## Ca23Hf4TaO32 [#65]
r2SCAN results
V/N: 14 Å³ per atom

## Zn26SnO27 [F-43m]
HSE06 results
calculated band gap: 1.1 eV

## Y2AuS [#63]
r2SCAN results
incompressibility: 93 GPa

## CuGaTeS [#9]
r2SCAN results
incompressibility: 67 GPa

## Nd5Se2S2(0001) [#166]
RPBE results
N adsorption energy (RPBE): -2.11 eV

## NiC6ON2H4Cl2 [#13]
HSE06 results
calculated band gap: 2.5 eV

## NaHf2(AsO4)3 [R-3c]
HSE06 results
calculated band gap: 6.2 eV

## Lu6WO12 [R-3]
r2SCAN results
incompressibility: 165 GPa